DFT results

Within DFT-HSE06, Cd at a substitutional site (Cd_Si) in c-Si (charge 0, spin 1, about C3v symmetry, nucleus: Cd with 4 Si at 2.47 to 2.58 Å, part of the defect, 2.57 Å from the atom with the most spin) (remark: the ground state is unsure; the isotropic part lacks core polarization) is found to have an isotropic part of the hyperfine interaction with cadmium-111 of 163 MHz and an axial part (A∥ − a_iso)/2 of the cadmium-111 hyperfine interaction of 36.8 MHz.